Calculated properties

* uncoated GaN(10-10) substrate, ordered monolayer of the thiol C2H6S (R-SH → RS* + H*, R = ethyl, H* on a surface anion), packing density 4.06 molecules/nm², 2 per supercell: r²SCAN+rVV10 on rev-vdW-DF2 geometries (remark: this kind of calculation missed its lab check; such changes were mostly too negative) vacuum level shift ΔE_vac on coating, excluding band bending -0.85 eV
* uncoated RuAl(110) substrate, ordered monolayer of C6H6O (R-OH → RO* + ½ H2, R = phenyl), packing density 3.99 molecules/nm², 2 per supercell: BEEF-vdW on rev-vdW-DF2 geometries (remark: this kind of calculation missed its lab check; r2SCAN+rVV10's magnetism here may be an artefact; such changes were mostly too negative) ΔΦ -1.17 eV
* bare Al(111) surface, ordered monolayer of the sulfonic acid C12H26O3S (R-SO3H → RSO3* + ½ H2, R = dodecyl), packing density 3.63 molecules/nm², 1 per supercell: optB88-vdW on rev-vdW-DF2 geometries (remark: this kind of calculation missed its lab check; such changes were mostly too negative; noisy by about 0.05 eV; a thicker slab binds a little more weakly) ΔΦ -1.06 eV
* bare wurtzite ZnO(10-10), ordered monolayer of the phosphonic acid C12H11O3P (R-PO(OH)2 → RPO3H* + H*, R = biphenyl-4-yl, H* on a surface anion), packing density 3.98 molecules/nm², 2 per supercell: BEEF-vdW on rev-vdW-DF2 geometries (remark: this kind of calculation missed its lab check; such changes were mostly too negative; protons moved, so the layer isn't quite the equation's product) vacuum level shift ΔE_vac on coating, excluding band bending -0.41 eV
* bare Pt(111) surface, ordered monolayer of the amine C8H19N (R-NH2 → RNH2*, R = octyl), packing density 4.28 molecules/nm², 2 per supercell: r²SCAN+rVV10 on rev-vdW-DF2 geometries (remark: this kind of calculation missed its lab check; such changes were mostly too negative) ΔΦ -3.43 eV
* bare Ta(110) surface, ordered monolayer of the phosphonic acid C11H25O3P (R-PO(OH)2 → RPO3H* + ½ H2, R = undecyl), packing density 3.72 molecules/nm², 2 per supercell: rev-vdW-DF2 (remark: this kind of calculation missed its lab check; such changes were mostly too negative) ΔΦ -2.36 eV